{"formula": "the gas-phase dissociative ionization e⁻ + BCl(OH)2 → B(OH)2 + Cl⁺ + 2 e⁻", "xc": "ωB97M-V//ωB97X-D3(BJ)", "remark": "not checked against measurements", "0 K thermochemical threshold energy [eV]": 18.28}
{"formula": "electron-impact fragmentation of SnCl2(OH) gas into the cation SnCl(OH)⁺ and the atomic anion Cl⁻", "xc": "CCSD(T)//ωB97X-D3(BJ)", "remark": "not checked against measurements", "0 K thermochemical threshold energy [eV]": 8.02}